Crystal & Space group & experiment & Theory & Remark & ΔH_f [eV/atom] \\
\hline
monoclinic Y4SnSbS2 & P2/m, No. 10 & - & PBEsol & - & -1.52 \\
monoclinic Ti2Nb4Ni9 & Cm, No. 8 & - & PBEsol & - & -0.22 \\
orthorhombic Ti5Ru6As & Immm, No. 71 & - & r²SCAN & - & -0.76 \\
tetragonal Zr4AgZn & P4/mmm, No. 123 & - & LDA & doubtful: it includes the strain energy of another functional's geometry & -0.15 \\
Ba4Zn2As2BiSb & Pm & - & HSE06 & - & -1.02 \\
Mn2CoZn & F-43m & - & HSE06 & doubtful: it includes the strain energy of another functional's geometry & 0.38 \\
cotunnite PbCl2 & Pnma & formation enthalpy = -359.4 kJ/mol, or -1.242 eV/atom (C23, 298.15 K) & PET-MAD-S 1.6 (machine-learned potential) & - & -1.40 \\
orthorhombic Zr2Cu3AgSi4 & C222, No. 21 & - & optPBE-vdW & - & -0.30 \\
tetragonal TaMoN & P4/nmm, No. 129 & - & r²SCAN+SOC & - & -0.88 \\
hexagonal La3RhAl3Sn2 & P-62m, No. 189 & - & r²SCAN+SOC & doubtful: it includes the strain energy of another functional's geometry & -0.79 \\
orthorhombic Cu2SiSe3 & Cmc21, No. 36 & - & LDA & doubtful: it includes the strain energy of another functional's geometry & -0.16 \\
La3AgO6 & P2/m & - & PBEsol & - & -2.69 \\
monoclinic SnBi3AsS7 & Cm, No. 8 & - & LDA & doubtful: it includes the strain energy of another functional's geometry & -0.45 \\
orthorhombic AuAgCu2 & Pmmm, No. 47 & - & r²SCAN+SOC & - & 0.01 \\
trigonal Au6GeBi2 & P-3m1, No. 164 & - & PBEsol & - & 0.02 \\
tetragonal Cu2SiTe4 & I-42m, No. 121 & - & MS-PBEl & - & -0.01 \\